Simulation summary

[r2SCAN+rVV10] NbW2S3Te3 (Cm): calculated VBM–CBM gap = 0.0 eV